[r2SCAN ΔSCF on r2SCAN+rVV10 geometries] dehydrated amorphous SiO2 surface exposing strained silicon atoms and bearing 1.4 free OH groups per square nanometer, C atom (in C7H6O; bonded to H and 2 C; one of 5 alike) of reacted benzaldehyde (inserted into a surface Si-O bond), 0.69 nm⁻² coverage (remark: its lab check passed, but had no case like this; one small patch, and a learned potential made the glass; the surface is metastable, as it has a lower form; other products may be lower): core-level C 1s binding energy (from the vacuum level of the adsorbate-free surface, calibrated to one measured line) = 289.76 eV